Al(CH3CH(CH2)CH3)3 adsorbed on Al/Ni-terminated NiAl(110) precovered with 6.1 Cl per nm², 1.64 nm² cell
functional: r2SCAN+rVV10//rev-vdW-DF2
remark: the same calculation in rev-vdW-DF2 missed its lab check on clean surfaces; the layer rearranges into a higher form than its reference, and a lower one may exist; an adsorbed state may be short-lived; it may split as it lands; the search may have missed a lower arrangement of the layer
adsorption energy (negative if bound): -1.01 eV

InMe3 adsorbed on fluorinated anatase TiO2(001), with 4.7 terminal F per nm², coverage 0.78 per nm², intact
functional: r2SCAN+rVV10
remark: not checked against measurements; the real surface's reconstruction is left out; a bond of the surface opens
adsorption energy (negative if bound): -1.19 eV

adsorbed CH3 on Mo(321) with preadsorbed I at 6.3 atoms/nm², A = 1.11 nm²
functional: rev-vdW-DF2
remark: this method missed its lab check on clean surfaces
adsorption energy (negative if bound): -2.13 eV
change in adsorption energy from the clean surface (positive if weaker): 0.68 eV

SiH2Cl2 on the N(CH3)2-modified TaSi2(10-12) slab (silicon termination, initial N(CH3)2 surface density 3.9 per nm²), A = 1.53 nm²
functional: RPBE//rev-vdW-DF2
remark: the same calculation in rev-vdW-DF2 missed its lab check on clean surfaces; an adsorbed state may be short-lived; it may split as it lands
adsorption energy (negative if bound): 0.21 eV